First-principles data

Q: What does r2SCAN meta-GGA give for NbTi2ScO7 (Cmcm, No. 63)?
A: The calculated band gap Eg is 0.0 eV.

Task: estimate the HSE06@PBE result for Al5Ga3As8 (Cm, No. 8).
Answer: calculated band gap Eg 1.8 eV